DFT results

* Ge7O16Pb (space group Immm, No. 71): G0W0 with spin-orbit coupling calculated electronic band gap 3.41 eV